Computed values

Within DFT (r2SCAN), W3MoOs4 [Pmm2, #25] is found to have a density of 19.57 g/cm³, an energy above competing phases of 148 meV/atom, a cohesive energy of 7.64 eV/atom and a states at Fermi level of 0.97 per eV per atom.